Simulation summary

With PET-OMat-S (machine-learned potential), we obtain for Cu2Pt3Sr (space group P6/mmm) an E_form of -0.53 eV per atom.